Calculated properties

a single Al adatom on the Co(0001) surface was studied in RPBE (remark: the same calculation in r2SCAN+rVV10 missed its lab check on metal adatoms), where its energy change on adsorbing an isolated atom on the surface (negative if bound) equals -3.124 eV.
Within PBEsol, one molybdenum adatom on a 1×1 commensurate copper overlayer two atomic layers thick on Ru(0001) (remark: the same calculation in r2SCAN+rVV10 missed its lab check on metal adatoms; the adatom is metastable, as it's lower once it enters or rearranges the surface; functionals disagree on its spin; the added element's arrangement is assumed) is found to have an energy change on adsorbing an isolated atom on the surface (negative if bound) of -3.084 eV.